Relaxed structures from a DFT study of an N vacancy near the interface of Si2N2O on Si(001)

They can include metastable forms and reference structures, such as a clean host or a free molecule. Learned potentials proposed many of the starting structures, and made any amorphous part.

A periodic cell (H16N99O50Si322, net moment 1 μB), relaxed in HSE06:
487
Lattice="11.5491 11.5491 0 -11.5491 11.5491 0 -0.0578 0.2343 28.0609" pbc="T T T"
O 7.314 7.455 0.046
O -4.223 7.476 0.09
N -0.218 11.76 0.154
N 11.311 11.75 0.176
N 3.493 14.859 0.349
N -8.05 14.844 0.386
Si -4.986 11.473 0.69
Si 6.535 11.485 0.681
Si -2.063 15.439 0.706
Si -2.066 3.889 0.751
Si -5.683 7.618 0.855
Si 5.89 7.622 0.868
Si 1.353 7.779 0.937
Si -10.193 11.853 0.917
Si 1.378 11.869 0.89
Si -6.45 15.219 0.94
Si 5.085 15.226 0.933
Si 1.342 19.29 0.902
Si -1.083 7.796 1.024
Si -1.837 11.638 0.973
Si 9.687 11.634 0.985
Si -1.095 19.336 1.001
Si 2.066 15.55 1.121
Si 2.081 3.994 1.17
Si -9.666 9.78 2.046
Si -1.934 5.856 2.103
Si -5.589 9.63 2.103
Si 5.967 9.638 2.104
Si 1.89 9.81 2.065
Si -5.731 13.34 2.127
Si 5.807 13.348 2.126
Si -1.937 17.396 2.084
Si 5.585 5.697 2.19
Si -2.021 13.599 2.247
Si 5.574 17.248 2.188
Si -1.795 9.675 2.262
Si 9.514 13.59 2.27
Si -1.802 21.212 2.257
Si 1.665 2.062 2.433
Si 1.919 5.972 2.371
Si 1.668 13.624 2.407
Si 1.909 17.508 2.357
Si -7.657 9.75 3.378
Si 3.9 9.754 3.385
Si -3.917 5.808 3.456
Si -7.744 13.451 3.495
Si 3.798 13.458 3.49
Si -3.911 17.352 3.453
Si -0.077 5.769 3.608
Si -3.767 9.61 3.577
Si 7.783 9.614 3.58
Si 0.084 9.749 3.632
Si -3.917 13.531 3.598
Si 7.615 13.532 3.609
Si -0.083 17.312 3.597
Si 0.082 21.283 3.621
Si 3.825 5.925 3.693
Si -0.191 13.588 3.742
Si 3.813 17.471 3.686
Si -0.199 2.035 3.758
Si -3.883 3.936 4.907
Si -3.871 7.698 4.92
Si -0.019 7.761 4.923
Si -7.691 7.89 4.913
Si 3.864 7.893 4.918
Si -7.724 11.583 4.893
Si -3.853 11.575 4.916
Si 3.826 11.59 4.892
Si 7.693 11.576 4.922
Si -7.718 15.424 4.869
Si 3.827 15.426 4.868
Si -3.878 15.481 4.904
Si -3.871 19.246 4.917
Si -0.024 19.303 4.918
Si -0.042 11.627 5.021
Si 11.507 11.614 5.018
Si -0.075 3.943 5.059
Si -0.075 15.49 5.051
Si -2.01 3.939 6.344
Si 1.929 3.893 6.273
Si -1.948 7.748 6.302
Si -5.788 7.801 6.299
Si 1.921 7.785 6.274
Si 5.766 7.802 6.303
Si -9.628 11.617 6.299
Si -5.794 11.608 6.259
Si -1.975 11.597 6.341
Si 1.922 11.621 6.299
Si 5.752 11.61 6.263
Si 9.576 11.595 6.341
Si 1.926 15.443 6.272
Si -5.808 15.485 6.25
Si -2.007 15.485 6.342
Si 5.737 15.487 6.252
Si -1.95 19.296 6.3
Si 1.917 19.332 6.271
Si 1.938 5.828 7.614
Si 5.734 5.843 7.639
Si -5.79 13.56 7.61
Si 5.759 13.561 7.612
Si 1.936 17.377 7.612
Si 5.731 17.393 7.639
Si -1.964 5.844 7.696
Si -5.79 9.723 7.665
Si -1.974 9.677 7.688
Si 1.896 9.699 7.657
Si 5.759 9.724 7.668
Si 9.574 9.675 7.688
Si -9.627 13.546 7.653
Si -1.971 13.547 7.671
Si 1.921 13.548 7.654
Si 9.581 13.547 7.67
Si -1.964 17.391 7.693
Si 1.894 21.246 7.657
Si -0.018 2.007 8.997
Si -3.903 5.841 9.029
Si 0.01 5.805 8.984
Si 3.822 5.824 9.016
Si -7.723 9.721 9.018
Si -0.021 9.695 9.021
Si 3.826 9.72 9.021
Si -7.703 13.578 8.993
Si -3.895 13.562 9.015
Si -0.02 13.555 8.997
Si 3.845 13.579 8.994
Si 7.656 13.562 9.014
Si -3.901 17.39 9.029
Si 0.009 17.356 8.983
Si 3.82 17.374 9.014
Si -0.022 21.244 9.022
Si -3.894 9.725 9.054
Si 7.656 9.726 9.056
Si 0.006 7.728 10.323
Si 3.826 7.762 10.334
Si 0.006 19.278 10.324
Si 3.824 19.313 10.331
Si -0.016 0.101 10.362
Si -0.004 3.906 10.4
Si -3.906 7.772 10.362
Si 7.647 7.773 10.362
Si -0.017 11.648 10.362
Si -7.712 11.682 10.364
Si -3.891 11.674 10.406
Si 3.837 11.682 10.365
Si 7.661 11.675 10.407
Si -7.732 15.461 10.416
Si -3.89 15.461 10.413
Si -0.006 15.456 10.398
Si 3.816 15.462 10.415
Si 7.661 15.46 10.412
Si -1.934 7.737 11.635
Si -1.932 19.291 11.64
Si -5.832 7.743 11.709
Si 5.723 7.74 11.709
Si 1.919 7.768 11.695
Si -9.634 11.726 11.719
Si -1.936 11.664 11.721
Si 1.913 11.724 11.719
Si 9.616 11.667 11.724
Si 1.918 19.321 11.695
Si -1.937 3.903 11.76
Si 1.897 3.909 11.816
Si -5.823 11.689 11.77
Si 5.728 11.69 11.769
Si -5.817 15.444 11.792
Si 5.733 15.446 11.788
Si -1.939 15.457 11.759
Si 1.894 15.46 11.812
Si -1.925 9.667 12.943
Si -5.858 9.693 12.991
Si 5.703 9.693 12.986
Si -9.638 9.759 12.953
Si 1.909 9.755 12.951
Si -1.911 21.222 12.95
Si -1.972 5.868 13.056
Si 1.925 5.883 13.117
Si -5.803 17.381 13.114
Si -1.971 17.422 13.06
Si 1.923 17.434 13.112
Si 5.743 17.383 13.111
Si -1.89 1.994 13.175
Si -1.895 13.545 13.167
Si 5.723 13.576 13.247
Si -9.655 13.557 13.261
Si -5.828 13.572 13.251
Si 1.89 13.558 13.256
Si -3.883 9.557 14.201
Si 7.679 9.567 14.201
Si -7.779 9.724 14.346
Si 3.779 9.715 14.333
Si 0 9.844 14.271
Si 0.014 21.405 14.285
Si -0.054 5.999 14.387
Si -0.051 17.561 14.388
Si -3.874 5.796 14.458
Si 3.854 5.821 14.513
Si -3.815 13.5 14.518
Si 7.734 13.506 14.519
Si -3.873 17.342 14.464
Si 3.851 17.373 14.508
Si -0.029 2.055 14.686
Si -7.755 13.551 14.707
Si -0.037 13.612 14.675
Si 3.795 13.556 14.696
Si -3.893 11.379 15.59
Si 7.676 11.39 15.594
Si -3.95 7.766 15.725
Si 3.782 7.828 15.722
Si -0.026 8.011 15.652
Si -3.937 19.322 15.72
Si 3.776 19.378 15.721
Si -0.006 19.572 15.662
Si 0.01 4.197 15.849
Si 0.005 15.758 15.844
Si -3.733 3.911 15.888
Si -7.748 11.466 15.923
Si -0.118 11.523 15.922
Si 3.811 11.466 15.893
Si -3.733 15.45 15.893
Si -0.088 23.074 15.955
Si 3.817 4.017 16.085
Si 3.814 15.572 16.078
Si -1.996 8.239 16.9
Si -5.703 10.704 16.901
Si 5.858 10.713 16.891
Si -1.979 19.799 16.892
Si 5.67 8.198 17.048
Si 1.844 7.892 17.066
Si -5.896 8.191 17.056
Si 1.859 19.453 17.09
Si -2.186 11.13 17.158
Si 1.829 11.148 17.217
Si 9.39 11.153 17.167
Si -5.644 15.218 17.234
Si 5.904 15.238 17.224
Si -1.819 4.441 17.298
Si 1.81 4.661 17.323
Si -9.702 11.164 17.302
Si -1.818 15.991 17.301
Si 1.806 16.213 17.317
N 1.863 9.498 17.925
N 1.684 6.315 18.005
N -2.454 9.602 18.04
N 9.133 9.615 18.033
O -2.272 12.56 18.001
O 9.324 12.574 18.027
N 1.693 17.875 18.02
N 1.911 21.038 17.998
H -1.502 3.374 18.269
N -5.469 13.752 18.282
N 6.108 13.769 18.256
H -1.502 14.926 18.274
Si -1.778 6.596 18.446
O -6.231 7.272 18.417
O 5.36 7.272 18.408
Si -1.77 18.156 18.439
O 1.521 3.575 18.538
O 1.504 15.067 18.473
N 1.942 12.224 18.585
N -9.576 12.29 18.648
N -5.207 16.244 18.616
N 6.307 16.257 18.621
Si -5.395 12.054 18.738
Si 6.185 12.078 18.718
N -3.29 7.165 19.068
N -3.274 18.735 19.066
Si 5.536 5.984 19.401
Si 1.736 13.768 19.403
Si 5.495 17.537 19.416
Si 1.756 2.29 19.488
Si -3.254 8.856 19.466
Si 8.331 8.878 19.451
Si -2.699 12.999 19.489
Si 8.886 13.056 19.502
Si -4.897 14.821 19.519
Si 6.651 14.834 19.507
N -0.524 7.034 19.628
Si 1.607 9.526 19.625
N -6.694 11.245 19.625
N 4.879 11.252 19.59
N -0.523 18.611 19.624
Si 1.135 6.587 19.661
Si 3.324 11.906 19.694
Si 1.118 18.118 19.671
Si 1.67 21.023 19.702
Si -8.222 11.951 19.769
H -3.643 6.682 19.888
O -4.74 9.394 19.921
O 6.859 9.447 19.884
N -4.052 12.025 19.882
N 7.526 12.073 19.876
N 3.377 13.611 19.949
H -3.624 18.261 19.892
N 4.134 5.169 19.979
O 0.039 9.678 20.021
N -3.296 14.555 19.974
N 8.252 14.606 19.979
N 4.103 16.69 19.987
N -8.175 13.666 20.085
O 0.095 21.213 20.058
N 2.077 7.983 20.2
N 2.113 19.465 20.336
O -1.421 12.697 20.434
O 10.182 12.833 20.454
N 2.526 10.638 20.574
N -9.015 10.65 20.626
Si 4.116 14.972 20.647
Si -0.706 8.393 20.705
Si 5.556 10.052 20.706
Si -7.404 15.066 20.71
Si -0.698 19.951 20.717
O -5.289 6.481 20.822
Si -6.039 10.016 20.75
O 5.707 14.683 20.836
N 1.331 16.869 20.771
O -5.244 18.023 20.816
N 1.438 5.496 20.917
N -2.328 8.772 20.931
N 0.808 14.035 20.912
O -5.816 14.723 20.868
N -2.316 20.35 20.931
N 0.849 2.646 21.004
Si 2.989 17.021 21.23
Si 3.14 5.71 21.3
N 4.783 8.612 21.326
N -6.824 8.594 21.443
Si -0.672 2.182 21.626
Si 3.163 8.027 21.56
Si -4.049 11.869 21.595
Si 7.513 11.907 21.586
Si -0.688 13.583 21.58
Si -3.125 3.29 21.698
Si -3.099 14.785 21.69
O -1.526 3.568 21.839
O -1.489 15.004 21.797
Si 1.326 15.449 21.768
Si 3.076 19.671 21.806
Si 1.439 4.05 21.858
N 3.044 15.427 21.857
N 3.164 4.077 21.971
N -5.517 11.122 21.998
N 6.051 11.144 21.974
H -3.906 4.435 22.139
Si -5.649 7.442 22.109
Si 5.898 7.461 22.065
H -3.826 15.959 22.144
O -0.043 8.159 22.171
O -0.044 19.702 22.183
Si 2.442 10.636 22.259
Si -9.134 10.762 22.302
N -2.836 10.949 22.335
N 8.729 10.989 22.33
Si -2.862 9.267 22.477
Si 8.679 9.3 22.468
N -3.491 13.291 22.492
N 8.052 13.331 22.488
N 3.063 18.12 22.508
N -4.381 8.455 22.747
N 7.153 8.475 22.734
O 1.105 11.32 22.819
O -10.483 11.422 22.838
O 3.63 11.531 22.814
O -7.932 11.669 22.799
N 2.613 9.04 22.859
N -8.996 9.23 22.983
N -0.786 1.46 23.216
Si 5.146 11.814 23.237
N -0.764 12.904 23.186
Si -6.401 11.825 23.252
H 5.996 14.046 23.315
N 5.242 6.384 23.413
Si -2.391 12.229 23.398
Si 9.155 12.279 23.399
N -6.382 13.534 23.42
N 5.131 13.527 23.359
H -5.514 14.048 23.446
N 0.781 15.788 23.423
N 0.861 4.305 23.518
N -6.174 6.364 23.465
H -4.764 8.807 23.623
H 6.762 8.829 23.606
Si -0.445 8.041 23.738
Si -0.486 19.585 23.737
O -3.687 17.57 23.818
Si 0.799 1.071 23.891
O -3.603 6.029 23.875
N -1.805 9.104 23.909
Si 0.835 12.541 23.86
N 2.186 13.629 23.931
N -1.074 18.014 23.921
N -1.829 20.665 23.901
N -1.017 6.476 23.977
N -9.354 13.645 23.968
Si 3.764 17.491 23.983
Si 3.681 5.849 24.104
Si 3.855 14.115 24.287
Si -7.678 14.067 24.355
N 3.473 15.825 24.417
Si -0.271 16.624 24.411
Si -0.214 5.106 24.506
Si 2.272 9.211 24.531
N 3.531 4.204 24.59
Si -5.026 5.958 24.616
Si 1.866 15.184 24.64
Si -5.115 17.517 24.564
Si 2.151 20.863 24.637
Si 1.903 3.618 24.721
Si -2.347 5.914 24.843
N 0.916 8.147 24.812
H 1.902 10.577 24.78
N -6.112 11.301 24.843
N 5.458 11.329 24.838
Si -2.414 17.449 24.776
N 0.846 19.711 24.834
H -9.843 10.641 24.944
N -3.011 11.549 24.899
N 8.539 11.575 24.895
N -1.721 15.875 24.995
N -1.663 4.338 25.059
H -6.351 10.368 25.15
H 5.203 10.403 25.157
O -5.052 16.038 25.241
Si -2.341 10.012 25.275
Si 9.196 10.03 25.266
O 6.545 16.02 25.256
O 0.581 12.149 25.42
O -11.003 12.235 25.449
N 3.186 18.298 25.404
N 3.194 6.684 25.539
O 3.525 9.19 25.636
O 6.37 7.147 25.697
O -8.136 9.263 25.729
O -5.127 7.116 25.761
Si 1.493 6.971 25.939
N 0.642 17.043 25.855
Si 1.488 18.49 25.864
N 0.626 5.542 25.983
N -7.446 13.526 26.011
N 4.115 13.595 25.954
O -3.472 9.172 26.097
O 8.059 9.182 26.077
Si -6.12 12.473 26.093
Si 5.424 12.515 26.072
N -4.69 13.483 26.136
N 6.863 13.498 26.146
O -2.715 18.204 26.184
O -2.66 6.661 26.253
O -1.151 10.458 26.296
N -1.74 13.265 26.303
N 9.79 13.273 26.342
N 1.618 14.753 26.313
O -1.156 22.02 26.285
N 1.607 3.204 26.376
Si -3.283 12.515 26.361
Si 8.255 12.521 26.37
Si -1.802 14.96 26.431
Si -1.788 3.415 26.483
Si -0.563 11.989 26.524
Si 10.964 12.004 26.549
Si -3.905 19.248 26.546
Si -3.865 7.695 26.598
Si -4.691 15.157 26.589
Si 6.876 15.16 26.615
Si 3.518 19.463 26.644
Si 3.544 7.931 26.677
Si 2.933 13.96 27.132
Si -8.621 13.942 27.181
Si 0.783 15.933 27.234
Si 0.784 4.387 27.308
N -3.183 3.864 27.392
N 1.965 7.748 27.411
N -3.191 15.402 27.354
N 1.958 19.183 27.383
O -6.077 11.62 27.483
O 5.436 11.671 27.475
O -5.771 15.739 27.597
O 5.783 15.753 27.602
N -0.769 3.939 27.747
O -6.87 7.998 27.731
H -1.543 8.155 27.672
N -0.777 15.514 27.679
H -1.567 19.687 27.651
O 4.685 8.047 27.774
O -9.165 12.53 27.823
O 2.401 12.547 27.788
N -3.397 11.834 28.003
N 8.13 11.829 28.007

A periodic cell (H16N99O50Si322, charge -1), relaxed in HSE06:
487
Lattice="11.5491 11.5491 0 -11.5491 11.5491 0 -0.0578 0.2343 28.0609" pbc="T T T"
O -4.219 7.475 0.089
O 7.321 7.465 0.052
N 11.305 11.747 0.182
N -0.215 11.76 0.15
N -8.05 14.835 0.388
N 3.491 14.863 0.35
Si -2.066 3.892 0.749
Si -4.978 11.468 0.683
Si 6.528 11.483 0.675
Si -2.068 15.438 0.698
Si -5.677 7.618 0.854
Si 5.885 7.617 0.855
Si 1.369 7.771 0.911
Si -10.198 11.852 0.919
Si 1.38 11.868 0.886
Si -6.45 15.214 0.931
Si 5.084 15.227 0.931
Si 1.343 19.292 0.902
Si -1.071 7.795 1.017
Si -1.832 11.637 0.969
Si 9.681 11.634 0.985
Si -1.095 19.337 1.002
Si 2.063 15.552 1.12
Si 2.081 3.993 1.161
Si -9.668 9.781 2.049
Si -1.931 5.858 2.101
Si -5.584 9.629 2.102
Si 5.96 9.633 2.096
Si 1.892 9.803 2.053
Si -5.73 13.336 2.12
Si 5.804 13.347 2.123
Si -1.938 17.394 2.081
Si 5.586 5.694 2.183
Si -2.02 13.598 2.242
Si 5.577 17.248 2.188
Si -1.789 9.672 2.258
Si 9.512 13.592 2.269
Si -1.805 21.212 2.257
Si 1.663 2.064 2.431
Si 1.923 5.971 2.363
Si 1.667 13.624 2.405
Si 1.908 17.509 2.357
Si -7.656 9.749 3.377
Si 3.898 9.752 3.38
Si -3.912 17.351 3.45
Si -3.914 5.809 3.455
Si -7.744 13.449 3.49
Si 3.796 13.459 3.488
Si -0.072 5.77 3.603
Si -3.762 9.608 3.574
Si 7.777 9.611 3.575
Si 0.09 9.746 3.626
Si -3.917 13.529 3.594
Si 7.613 13.532 3.606
Si -0.085 17.312 3.595
Si 0.08 21.282 3.622
Si 3.826 5.923 3.688
Si -0.192 13.587 3.74
Si 3.814 17.471 3.685
Si -0.199 2.034 3.757
Si -3.883 3.935 4.905
Si -3.868 7.698 4.92
Si -0.017 7.761 4.92
Si -7.69 7.89 4.912
Si 3.864 7.891 4.915
Si -7.723 11.583 4.891
Si -3.851 11.574 4.913
Si 3.824 11.589 4.889
Si 7.691 11.574 4.919
Si -7.717 15.423 4.865
Si 3.827 15.426 4.868
Si -3.877 15.478 4.9
Si -3.873 19.245 4.914
Si -0.025 19.302 4.918
Si -0.041 11.625 5.017
Si 11.507 11.614 5.018
Si -0.074 3.944 5.056
Si -0.075 15.489 5.051
Si -5.807 15.484 6.248
Si -2.009 3.939 6.343
Si 1.93 3.892 6.272
Si -1.946 7.748 6.301
Si -5.787 7.802 6.298
Si 1.923 7.784 6.274
Si 5.764 7.801 6.301
Si -9.627 11.617 6.298
Si -5.793 11.608 6.257
Si -1.973 11.596 6.339
Si 1.922 11.621 6.298
Si 5.751 11.609 6.261
Si 9.574 11.593 6.34
Si 1.925 15.443 6.272
Si -2.008 15.484 6.34
Si 5.737 15.487 6.251
Si -1.952 19.295 6.299
Si 1.917 19.332 6.27
Si 1.939 5.827 7.614
Si 5.733 5.842 7.637
Si -5.789 13.559 7.61
Si 5.758 13.56 7.611
Si 1.935 17.377 7.613
Si 5.732 17.393 7.638
Si -1.963 5.843 7.695
Si -5.789 9.723 7.664
Si -1.973 9.677 7.687
Si 1.897 9.699 7.658
Si 5.758 9.723 7.667
Si 9.572 9.674 7.688
Si -9.626 13.545 7.653
Si -1.97 13.545 7.671
Si 1.921 13.547 7.654
Si 9.581 13.546 7.669
Si -1.966 17.39 7.693
Si 1.894 21.246 7.657
Si -0.018 2.006 8.997
Si -3.902 5.842 9.028
Si 0.011 5.805 8.984
Si 3.823 5.824 9.016
Si -7.722 9.721 9.018
Si -0.02 9.696 9.023
Si 3.827 9.72 9.022
Si -7.701 13.578 8.994
Si -3.895 13.561 9.017
Si -0.02 13.554 8.999
Si 3.846 13.578 8.995
Si 7.655 13.561 9.014
Si -3.903 17.389 9.029
Si 0.007 17.355 8.983
Si 3.82 17.374 9.014
Si -0.023 21.244 9.022
Si -3.893 9.726 9.054
Si 7.655 9.725 9.056
Si 0.008 7.728 10.324
Si 3.827 7.762 10.335
Si 0.003 19.277 10.324
Si 3.824 19.313 10.331
Si -0.017 0.1 10.364
Si -0.003 3.906 10.401
Si -3.905 7.773 10.361
Si 7.645 7.772 10.363
Si -0.018 11.649 10.368
Si -7.709 11.682 10.365
Si -3.89 11.673 10.409
Si 3.837 11.682 10.367
Si 7.66 11.674 10.408
Si -7.731 15.461 10.418
Si -3.892 15.461 10.415
Si -0.008 15.456 10.4
Si 3.816 15.462 10.415
Si 7.662 15.46 10.411
Si -1.934 7.739 11.635
Si -1.935 19.29 11.641
Si -5.831 7.743 11.709
Si 5.722 7.738 11.713
Si 1.92 7.769 11.697
Si -9.633 11.726 11.718
Si -1.937 11.665 11.73
Si 1.914 11.722 11.725
Si 9.614 11.666 11.727
Si 1.918 19.321 11.693
Si -1.937 3.903 11.761
Si 1.898 3.911 11.817
Si -5.82 11.689 11.775
Si 5.728 11.688 11.773
Si -5.817 15.446 11.798
Si 5.734 15.447 11.787
Si -1.942 15.459 11.762
Si 1.894 15.459 11.812
Si -1.92 9.664 12.949
Si -9.636 9.759 12.95
Si -5.853 9.691 12.994
Si 5.703 9.69 12.992
Si 1.913 9.753 12.958
Si -1.917 21.219 12.953
Si -1.971 5.871 13.055
Si 1.927 5.884 13.12
Si -5.805 17.382 13.124
Si -1.978 17.424 13.064
Si 1.922 17.434 13.111
Si 5.745 17.383 13.111
Si -1.891 1.994 13.177
Si -1.903 13.55 13.174
Si 5.724 13.577 13.247
Si -9.654 13.557 13.259
Si -5.829 13.572 13.257
Si 1.889 13.559 13.259
Si -3.877 9.555 14.207
Si 7.675 9.563 14.211
Si -7.777 9.722 14.345
Si 3.782 9.709 14.343
Si 0.004 9.838 14.28
Si 0.013 21.405 14.278
Si -0.054 6.003 14.387
Si -0.054 17.563 14.385
Si -3.872 5.799 14.459
Si 3.852 5.821 14.524
Si -3.82 13.509 14.535
Si 7.733 13.508 14.523
Si -3.876 17.347 14.477
Si 3.85 17.374 14.506
Si -0.026 2.059 14.684
Si -7.757 13.55 14.71
Si -0.041 13.615 14.676
Si 3.796 13.557 14.697
Si -3.892 11.38 15.593
Si 7.67 11.39 15.598
Si -3.939 7.764 15.735
Si 3.781 7.825 15.742
Si 7.605 7.775 15.741
Si -0.015 8.006 15.665
Si 3.779 19.378 15.721
Si -0.004 19.574 15.655
Si 0.015 4.202 15.848
Si -0.003 15.762 15.844
Si -3.728 3.917 15.89
Si -7.751 11.463 15.922
Si -0.121 11.527 15.921
Si 3.814 11.466 15.895
Si -3.749 15.461 15.917
Si -0.088 23.075 15.945
Si 3.81 4.012 16.091
Si 3.812 15.575 16.077
Si -1.982 8.231 16.914
Si -5.704 10.705 16.901
Si 5.857 10.709 16.902
Si -1.971 19.805 16.89
Si 1.849 7.884 17.097
Si -5.89 8.195 17.056
Si 5.66 8.178 17.089
Si 1.859 19.453 17.087
Si -2.186 11.13 17.164
Si 1.827 11.157 17.211
Si 9.393 11.162 17.162
Si 5.905 15.251 17.221
Si -1.809 4.445 17.3
Si 1.808 4.667 17.334
Si -9.71 11.158 17.297
Si -5.664 15.229 17.262
Si -1.823 15.998 17.31
Si 1.801 16.221 17.314
N 1.855 9.512 17.915
N 1.708 6.305 18.036
N -2.45 9.599 18.041
N 9.15 9.626 18.026
O -2.276 12.565 17.998
O 9.325 12.584 18.018
N 1.69 17.88 18.017
N 1.907 21.033 17.992
N 6.111 13.784 18.247
H -1.493 3.365 18.255
N -5.467 13.748 18.279
H -1.502 14.933 18.28
O -6.226 7.282 18.419
O 5.33 7.255 18.439
Si -1.769 18.165 18.443
O 1.498 3.572 18.531
Si -1.738 6.59 18.468
O 1.492 15.081 18.471
N 1.943 12.246 18.566
N -9.599 12.273 18.639
N 6.307 16.269 18.617
Si -5.396 12.056 18.739
Si 6.183 12.095 18.714
N -5.289 16.239 18.664
N -3.273 18.757 19.047
N -3.265 7.155 19.07
Si 8.339 8.894 19.446
Si 1.731 13.78 19.397
Si 5.498 17.546 19.417
Si 1.749 2.283 19.474
Si 5.481 5.988 19.488
Si -3.243 8.847 19.471
Si -2.71 13.012 19.485
Si 8.884 13.07 19.493
Si -4.935 14.81 19.545
Si 6.654 14.845 19.503
Si 1.594 9.538 19.618
N -6.693 11.24 19.62
N 4.878 11.279 19.584
N -0.522 18.615 19.628
Si 1.2 6.568 19.731
N -0.487 7.002 19.653
Si 3.318 11.92 19.687
Si 1.119 18.124 19.672
Si 1.672 21.027 19.699
Si -8.223 11.956 19.752
H -3.622 6.671 19.888
O -4.732 9.389 19.917
O 6.878 9.49 19.86
N -4.05 12.023 19.878
N 7.523 12.097 19.869
N 3.372 13.628 19.937
H -3.669 18.283 19.854
O 0.02 9.677 20.002
N -8.168 13.669 20.017
N -3.318 14.564 19.974
N 8.257 14.623 19.972
N 4.104 16.701 19.986
O 0.097 21.213 20.056
N 4.133 5.207 20.194
N 2.084 8.014 20.179
N 2.117 19.469 20.334
O -1.425 12.715 20.425
O 10.164 12.824 20.454
N -9.011 10.651 20.618
N 2.503 10.667 20.558
Si 4.115 14.981 20.642
Si -0.689 8.379 20.703
Si -6.032 10.015 20.746
Si 5.572 10.083 20.695
Si -7.434 15.065 20.744
Si -0.698 19.956 20.721
O -5.281 6.484 20.821
O 5.707 14.692 20.829
N 1.333 16.875 20.771
O -5.202 18.072 20.824
N -2.317 8.757 20.933
N 0.805 14.046 20.908
O -5.842 14.664 20.887
N -2.314 20.359 20.929
N 0.829 2.627 20.974
N 1.465 5.522 21.039
Si 2.99 17.029 21.23
N 4.81 8.665 21.303
N -6.817 8.593 21.438
Si 3.203 8.028 21.517
Si -0.675 2.172 21.619
Si 3.152 5.729 21.648
Si -4.042 11.864 21.592
Si 7.523 11.928 21.582
Si -0.692 13.594 21.576
Si -3.117 3.3 21.695
Si -3.109 14.788 21.689
O -1.52 3.565 21.835
O -1.498 15.013 21.793
Si 1.328 15.455 21.767
Si 3.081 19.676 21.803
Si 1.439 4.01 21.861
N 3.046 15.434 21.856
N 3.121 3.908 22.015
N -5.507 11.115 21.995
N 6.062 11.175 21.965
H -3.897 4.447 22.134
Si -5.642 7.445 22.108
Si 5.891 7.49 22.077
O -0.03 8.176 22.171
Si 2.45 10.64 22.247
H -3.84 15.956 22.155
O -0.041 19.707 22.185
Si -9.128 10.766 22.294
N -2.825 10.944 22.328
N 8.735 11.002 22.323
Si -2.849 9.261 22.475
Si 8.677 9.315 22.466
N -3.484 13.286 22.487
N 8.057 13.345 22.49
N 3.066 18.126 22.509
N -4.376 8.459 22.744
N 7.157 8.505 22.743
N 2.638 9.053 22.836
O 1.113 11.325 22.817
O -10.483 11.41 22.834
O 3.632 11.567 22.773
O -7.918 11.667 22.78
N -8.985 9.234 22.981
N -0.782 1.452 23.212
Si 5.144 11.831 23.223
N -0.76 12.91 23.181
Si -6.392 11.816 23.254
H 6.004 14.061 23.323
N 5.26 6.416 23.406
Si -2.384 12.227 23.391
Si 9.159 12.285 23.397
N 5.138 13.544 23.362
H -5.503 14.046 23.433
N 0.781 15.797 23.422
N 0.837 4.23 23.531
N -6.17 6.369 23.466
N -6.357 13.513 23.457
H -4.768 8.832 23.607
H 6.77 8.865 23.614
Si -0.43 8.034 23.734
Si -0.485 19.597 23.739
O -3.685 17.582 23.831
Si 0.803 1.057 23.894
O -3.596 6.037 23.876
N -1.801 9.092 23.911
Si 0.841 12.541 23.854
N 2.188 13.637 23.93
N -1.072 18.026 23.929
N -1.823 20.68 23.901
Si 3.614 5.829 23.998
N -1.002 6.465 23.967
N -9.345 13.594 24.01
Si 3.767 17.497 23.983
Si 3.856 14.124 24.285
Si -7.67 14.067 24.359
N 3.472 15.833 24.418
Si -0.272 16.633 24.411
Si -0.208 5.083 24.498
Si 2.297 9.198 24.506
N 3.533 4.183 24.623
Si -5.02 5.963 24.615
Si 1.866 15.19 24.638
Si -5.13 17.521 24.555
Si 2.161 20.871 24.634
Si 1.912 3.586 24.724
Si -2.335 5.918 24.838
N 0.925 8.15 24.802
H 1.93 10.566 24.769
N -6.107 11.277 24.842
N 5.439 11.336 24.826
Si -2.415 17.458 24.783
N 0.852 19.723 24.834
H -9.817 10.653 24.943
N -3.001 11.546 24.894
N 8.536 11.58 24.893
N -1.717 15.882 24.996
N -1.671 4.338 25.061
H 5.163 10.413 25.14
H -6.353 10.347 25.153
O -5.044 16.033 25.229
Si -2.333 10.008 25.27
Si 9.185 10.031 25.267
O 6.546 16.025 25.256
O -11.029 12.201 25.444
O 0.586 12.152 25.416
N 3.187 18.302 25.405
N 3.188 6.676 25.491
O 3.547 9.179 25.622
O 6.365 7.126 25.719
O -8.13 9.264 25.732
O -5.122 7.118 25.763
Si 1.506 6.957 25.912
N 0.643 17.051 25.857
Si 1.489 18.498 25.863
N 0.622 5.537 25.978
N -7.442 13.505 26.023
N 4.115 13.604 25.954
O -3.466 9.177 26.101
O 8.042 9.179 26.065
Si -6.118 12.459 26.085
Si 5.418 12.517 26.064
N -4.687 13.475 26.137
N 6.859 13.5 26.145
O -2.651 6.668 26.248
O -2.705 18.212 26.195
O -1.146 10.458 26.295
N -1.736 13.266 26.301
N 1.617 14.759 26.312
O -1.186 22.015 26.311
N 1.597 3.184 26.387
Si -3.278 12.512 26.355
Si 8.25 12.522 26.368
N 9.784 13.274 26.352
Si -1.802 14.961 26.426
Si -1.79 3.418 26.484
Si -0.558 11.989 26.518
Si -3.91 19.244 26.546
Si -3.857 7.698 26.596
Si 3.559 7.898 26.639
Si 10.95 11.997 26.555
Si -4.694 15.153 26.574
Si 6.876 15.163 26.613
Si 3.521 19.464 26.645
Si 2.932 13.966 27.129
Si -8.621 13.929 27.178
Si 0.78 15.939 27.232
Si 0.784 4.384 27.298
N -3.192 15.399 27.347
N -3.187 3.866 27.396
N 1.979 7.73 27.392
N 1.96 19.188 27.385
O -6.062 11.6 27.476
O 5.432 11.673 27.468
O -5.768 15.734 27.593
O 5.78 15.755 27.601
N -0.771 3.943 27.749
O -6.869 7.995 27.735
H -1.545 8.157 27.67
N -0.778 15.515 27.677
H -1.565 19.689 27.652
O 4.683 8.024 27.762
O -9.164 12.519 27.832
O 2.403 12.553 27.788
N -3.388 11.83 28.001
N 8.123 11.829 28.008
